Calculated properties

Al3P2As (Imm2, #44), +2% uniaxial strain along [001], other dimensions held / PBEsol / energy relative to the unstrained structure: 3.082 meV/atom / uniaxial stress σ (positive in tension): 2.378 GPa
A15 Cr3Ge, -1% biaxial strain in the (001) plane / PET-OMAD-S (machine-learned potential) / energy relative to the unstrained structure: 3.754 meV/atom / mean in-plane normal stress in the tension-positive convention: -5.222 GPa
TiMo2Ni9 (R3m, #160), +1% uniaxial strain along [0001], other dimensions held / PET-OMat-S (machine-learned potential) / energy relative to the unstrained structure: 1.197 meV/atom / uniaxial stress σ (positive in tension): 3.230 GPa
SbNb2AsO10 (Pm), +1.2% biaxial strain in the (001) plane / r²SCAN / energy relative to the unstrained structure: 2.487 meV/atom / mean in-plane normal stress in the tension-positive convention: 3.126 GPa
ordered Ge0.3Si0.7 (Imm2, #44), +3% biaxial strain in the (001) plane, other dimensions held / PET-OMAD-S (machine-learned potential) / energy relative to the unstrained structure: 20.19 meV/atom / mean in-plane normal stress in the tension-positive convention: 4.887 GPa
Ta3SnS6 (P6_3/mcm, #193), -2.4% biaxial strain in the (11-20) plane / PBEsol / energy relative to the unstrained structure: 12.07 meV/atom / mean in-plane normal stress in the tension-positive convention: -3.988 GPa
hexagonal diamond elemental silicon (P6_3/mmc, #194), +2.4% uniaxial strain along [1-100] / PBEsol / energy relative to the unstrained structure: 5.811 meV/atom / uniaxial stress σ (positive in tension): 3.915 GPa
CuAu-ordered silver indium diselenide, -1.5% biaxial strain in the (110) plane / PBEsol / energy relative to the unstrained structure: 1.547 meV/atom / mean in-plane normal stress in the tension-positive convention: -0.599 GPa
TaNb2N3 (R32), -2% biaxial strain in the (0001) plane / PBEsol / energy relative to the unstrained structure: 22.40 meV/atom / mean in-plane normal stress in the tension-positive convention: -17.11 GPa
thallium gallium selenide (I222, #23), +2% uniaxial strain along [010] / PET-OMat-S (machine-learned potential) / energy relative to the unstrained structure: 0.956 meV/atom / uniaxial stress σ (positive in tension): 0.538 GPa
In4Ga4SSe7 (Pm), +2.4% uniaxial strain along [010], other dimensions held / CHGNet 0.3.0+D3(BJ) (machine-learned potential) / energy relative to the unstrained structure: 1.782 meV/atom / uniaxial stress σ (positive in tension): 0.860 GPa
Ni3Cu3Sn2 (Pm, #6), +2% uniaxial strain along [100], other dimensions held / PET-MAD-S 1.6 (machine-learned potential) / energy relative to the unstrained structure: 2.681 meV/atom / uniaxial stress σ (positive in tension): 3.193 GPa
cubic BZO (Pm-3m, #221), +2.25% uniaxial strain along [001] / rigid-ion Morse (force field) / energy relative to the unstrained structure: 7.323 meV/atom / uniaxial stress σ (positive in tension): 6.775 GPa
rock-salt rubidium chloride, -3% biaxial strain in the (001) plane / PBEsol / energy relative to the unstrained structure: 10.37 meV/atom / mean in-plane normal stress in the tension-positive convention: -1.641 GPa
double perovskite Cs2AgAsCl6, +1.2% uniaxial strain along [001] / PET-MAD-S 1.6 (machine-learned potential) / energy relative to the unstrained structure: 0.423 meV/atom / uniaxial stress σ (positive in tension): 0.399 GPa
NiCu3Al4 (Pmmm, #47), +3.6% uniaxial strain along [100], other dimensions held / PBEsol (remark: doubtful) / energy relative to the unstrained structure: 8.539 meV/atom
CdHgZnTe3 (P3m1, #156), -2.4% biaxial strain in the (0001) plane / Stillinger-Weber (force field) / energy relative to the unstrained structure: 9.943 meV/atom / mean in-plane normal stress in the tension-positive convention: -2.087 GPa
C5Si (P3m1, #156), -0.75% biaxial strain in the (0001) plane / Tersoff (force field) (remark: doubtful: it relaxed to a cell whose proportions differ from the given one's by over 8%) / energy relative to the unstrained structure: 14.54 meV/atom / mean in-plane normal stress in the tension-positive convention: -33.97 GPa
TiSiN2O (Cc, #9), +1% uniaxial strain along [001] / SevenNet-0 (machine-learned potential) / energy relative to the unstrained structure: 0.554 meV/atom / uniaxial stress σ (positive in tension): 1.233 GPa
PdSeS (P21/c), -2% uniaxial strain along [001] / rev-vdW-DF2 (remark: doubtful) / energy relative to the unstrained structure: 2.363 meV/atom
Ti4NbN5 (C2/m, #12), +2% biaxial strain in the (010) plane, other dimensions held / GFN1-xTB (tight binding) / energy relative to the unstrained structure: 11.94 meV/atom / mean in-plane normal stress in the tension-positive convention: 9.757 GPa
GaTe, sheet, -0.75% biaxial strain in its plane / PET-OMat-S (machine-learned potential) / energy relative to the unstrained structure: 0.924 meV/atom / average in-plane stress (tensile positive): -0.540 N/m
CaAgGe (P-62m, #189), +1.5% biaxial strain in the (0001) plane, other dimensions held / SevenNet-l3i5 (machine-learned potential) / energy relative to the unstrained structure: 3.474 meV/atom / mean in-plane normal stress in the tension-positive convention: 1.629 GPa
ordered PbSe0.5Te0.5 (R-3m, #166), +2% biaxial strain in the (0001) plane / LDA / energy relative to the unstrained structure: 5.521 meV/atom / mean in-plane normal stress in the tension-positive convention: 1.472 GPa
ordered Mg0.2Zn0.8O (R3m, #160), -0.5% biaxial strain in the (0001) plane / rigid-ion Morse (force field) / energy relative to the unstrained structure: 0.457 meV/atom / mean in-plane normal stress in the tension-positive convention: -1.258 GPa
RuCo2Si6 (P-3m1, #164), -3% uniaxial strain along [0001] / MACE-MPA-0 (machine-learned potential) / energy relative to the unstrained structure: 5.712 meV/atom / uniaxial stress σ (positive in tension): -4.636 GPa
Li2TaNbO6 (R3, #146), -2.25% biaxial strain in the (11-20) plane / PBEsol / energy relative to the unstrained structure: 10.12 meV/atom / mean in-plane normal stress in the tension-positive convention: -6.707 GPa
ordered GaAs0.5P0.5 (Cm, #8), -2% uniaxial strain along [001] / PET-OMat-S (machine-learned potential) / energy relative to the unstrained structure: 4.008 meV/atom / uniaxial stress σ (positive in tension): -2.901 GPa
ordered CdS0.4Se0.6 (C2/m, #12), +6.75% shear strain between [100] and [010] / PBEsol / energy relative to the unstrained structure: 12.25 meV/atom / shear stress σs: 2.692 GPa
bcc elemental iron, +1.5% uniaxial strain along [110] / SCAN (remark: doubtful: it includes the strain energy of another functional's geometry) / energy relative to the unstrained structure: -2.323 meV/atom
LiFe6Ga4 (R-3m, #166), -1.5% biaxial strain in the (0001) plane / MACE-MPA-0 (machine-learned potential) / energy relative to the unstrained structure: 5.340 meV/atom / mean in-plane normal stress in the tension-positive convention: -4.460 GPa
tin(IV) sulfide, two-dimensional (2D) nanosheet, +4.5% biaxial strain in its plane / PBEsol+D3(BJ) / energy relative to the unstrained structure: 40.24 meV/atom / average in-plane stress (tensile positive): 3.376 N/m